InGaZnO4 in a low-density amorphous state at 5.24 g/cm³, O atom (bonded to 4 In; 3.81 Å from the defect) at an O vacancy holding one H (charge -1; as H on metal; the missing O was bonded to 1 In and 2 Zn; nearest metals Zn at 1.9 Å, In at 2.4 Å, Zn at 2.8 Å, Ga at 3.2 Å and Ga at 3.4 Å) by LAK on r2SCAN geometries (remark: such values missed their lab check; a learned potential made the glass; metals trap two of the electrons, and in HSE06 such forms are almost never as stable as charge +1; the sign means little, as η is near 1) => C_Q(¹⁷O) 2.30 MHz